First-principles data

tetragonal ordered Mg0.5Zn0.5Se [P-4m2], B_Se, ordered alloy by DD-RSH-CAM => zero-phonon transition energy for hole capture by the q = -1 defect 2.09 eV, relaxation energy for hole capture in charge state -1 0.66 eV, average phonon energy for hole capture in charge state -1 28 meV, Huang–Rhys factor (lower bound) for hole capture in the -1 charge state 23.7, classical barrier ΔEb for non-radiative hole capture in the -1 charge state 0.77 eV, peak emission energy Eem for hole capture at charge -1 (if radiative) 1.43 eV